Simulation summary

Pt<sub>3</sub>IrZr<sub>2</sub>Si<sub>4</sub> in P-4m2, no. 115, neutral Pt on the Ir site, 40-atom cell, chemical potentials of the pure elements by SevenNet-l3i5 (machine-learned potential) -> formation energy -0.02 eV
TiP<sub>2</sub>S<sub>6</sub> in R3, no. 146, neutral missing S atom (site 1 of 2), 36-atom cell, chemical potentials of the pure elements by LDA (remark: doubtful: it includes the strain energy of another functional's geometry) -> formation energy 1.49 eV
SnTiZrS<sub>6</sub>, neutral missing Sn atom in a sheet, 36-atom cell, chemical potentials of the pure elements by GGA-PBEsol -> formation energy 2.56 eV
Rh<sub>2</sub>MgSrGe<sub>2</sub> in P4mm, no. 99, neutral Rh on the Mg site, 24-atom cell, chemical potentials of the pure elements by GGA-PBEsol -> formation energy 0.70 eV
TiZr<sub>2</sub>HfSi<sub>8</sub> in Amm2, no. 38, neutral missing Zr atom, 36-atom cell, chemical potentials of the pure elements by r²SCAN+SOC (remark: doubtful: it includes the strain energy of another functional's geometry) -> formation energy 3.83 eV
SnZn<sub>4</sub>GeO<sub>8</sub> in C2/m, no. 12, neutral Ge on the Zn site (4-fold site), 28-atom cell, chemical potentials of the pure elements by r²SCAN -> formation energy 2.76 eV
InPt<sub>2</sub>ScSr in I-4m2, no. 119, neutral C interstitial, 25-atom cell, chemical potentials of the pure elements by GGA-PBEsol -> formation energy 1.81 eV
Sn3S4Se2, neutral Se vacancy in a sheet, 27-atom cell, from the pure elements by LDA (remark: doubtful: it includes the strain energy of another functional's geometry) -> formation energy 1.44 eV
Mn2Fe9Co5 in P4/mmm, neutral Mn vacancy (site 2 of 2), 32-atom cell, from the pure elements by GGA-PBEsol -> formation energy 1.70 eV
InAl5As3Sb3 in P3m1, neutral Al-on-Sb antisite (site 1 of 3), 36-atom cell, from the pure elements by SevenNet-l3i5 (machine-learned potential) -> formation energy 1.60 eV
Mn<sub>2</sub>K<sub>3</sub>O<sub>8</sub> in R-3m, no. 166, neutral missing Mn atom, 26-atom cell, chemical potentials of the pure elements by mBEEF (remark: doubtful: it includes the strain energy of another functional's geometry) -> formation energy 12.05 eV
Cr<sub>2</sub>Ti<sub>3</sub>C<sub>2</sub>N<sub>3</sub> in R-3m, no. 166, neutral missing N atom (next to 6 Ti), 40-atom cell, chemical potentials of the pure elements by r²SCAN -> formation energy 3.28 eV
Ti2WPd3Ge3 in Amm2, neutral Ge vacancy (next to 6 Pd, 2 Ti and 1 W), 36-atom cell, from the pure elements by r²SCAN -> formation energy 1.37 eV
SrCaAg2As2 in P-3m1, neutral As-on-Ag antisite, 24-atom cell, from the pure elements by LDA (remark: doubtful: it includes the strain energy of another functional's geometry) -> formation energy 0.71 eV
SnCuPd in I4/mmm, no. 139, neutral Cu on the Sn site, 30-atom cell, chemical potentials of the pure elements by SCAN (remark: doubtful: it includes the strain energy of another functional's geometry) -> formation energy 1.36 eV
IrYGe in Pnma, no. 62, neutral missing Ge atom, 24-atom cell, chemical potentials of the pure elements by GGA-PBEsol -> formation energy 3.12 eV
VP<sub>2</sub>O<sub>7</sub> in P1, no. 1, neutral missing O atom (site 2 of 4), 40-atom cell, chemical potentials of the pure elements by LDA (remark: doubtful: it includes the strain energy of another functional's geometry) -> formation energy 4.42 eV
Cr<sub>2</sub>MnSe<sub>4</sub> in P-1, no. 2, neutral Cr on the Mn site, 28-atom cell, chemical potentials of the pure elements by GGA-PBEsol -> formation energy 0.08 eV
Ga<sub>2</sub>RuSc<sub>4</sub>Mg in R-3m, no. 166, neutral Ga on the Ru site, 32-atom cell, chemical potentials of the pure elements by vdW-DF-cx (remark: doubtful: it includes the strain energy of another functional's geometry) -> formation energy -0.35 eV
AlInPAs in Cm, no. 8, neutral missing Al atom (next to 1 As and 3 P), 36-atom cell, chemical potentials of the pure elements by r²SCAN -> formation energy 4.95 eV
Ta4FeP in P4/mcc, neutral Fe-on-Ta antisite, 24-atom cell, from the pure elements by GGA-PBEsol -> formation energy 0.96 eV
AuTeSe in P2/c, no. 13, neutral Au on the Se site, 24-atom cell, chemical potentials of the pure elements by r²SCAN+SOC (remark: doubtful: it includes the strain energy of another functional's geometry) -> formation energy 0.74 eV
YHf2Rh3 in P4/mmm, neutral Y vacancy, 24-atom cell, from the pure elements by optB88-vdW (remark: doubtful: it includes the strain energy of another functional's geometry) -> formation energy 2.44 eV
Zn<sub>4</sub>Ba<sub>3</sub>Si<sub>4</sub> in Immm, no. 71, neutral Zn self-interstitial, 33-atom cell, chemical potentials of the pure elements by AM05 (remark: doubtful: it includes the strain energy of another functional's geometry) -> formation energy 1.26 eV
HfGe<sub>5</sub>N<sub>8</sub> in R-3m, no. 166, neutral missing N atom (next to 3 Ge and 1 Hf), 28-atom cell, chemical potentials of the pure elements by HSE (remark: doubtful: it includes the strain energy of another functional's geometry) -> formation energy 1.97 eV
AuMg<sub>7</sub> in Fm-3m, no. 225, neutral N interstitial, 64-atom cell, Au-rich growth conditions by r²SCAN (remark: doubtful: the cell's symmetry or starting geometry may have kept it from a lower structure) -> formation energy -1.45 eV
Mn in Cmcm, neutral Mn vacancy (11-fold site), 24-atom cell, from the pure elements by MEAM (force field) -> formation energy 0.83 eV
Li3Tl2Br5 in C2/m, neutral Br vacancy (site 1 of 3), 30-atom cell, from the pure elements by r²SCAN+rVV10 (remark: doubtful: it includes the strain energy of another functional's geometry) -> formation energy 4.11 eV
InAl5As5Sb in Cm, neutral As vacancy (site 2 of 5), 36-atom cell, from the pure elements by revTPSS (remark: doubtful: it includes the strain energy of another functional's geometry) -> formation energy 3.23 eV
Hf4S3Se3Te2 in P1, neutral S vacancy (site 3 of 3), 24-atom cell, from the pure elements by r²SCAN (remark: doubtful: it includes the strain energy of another functional's geometry) -> formation energy 4.59 eV
AgY<sub>3</sub>Ca<sub>3</sub>S<sub>8</sub> in R-3m, no. 166, neutral missing S atom (5-fold site), 30-atom cell, chemical potentials of the pure elements by LDA (remark: doubtful: it includes the strain energy of another functional's geometry) -> formation energy 3.48 eV
AlGa<sub>2</sub>As<sub>3</sub> in P2<sub>1</sub>, no. 4, neutral Ga on the Al site, 72-atom cell, chemical potentials of the pure elements by r²SCAN+D3(BJ)-ATM (remark: doubtful: it includes the strain energy of another functional's geometry) -> formation energy 0.31 eV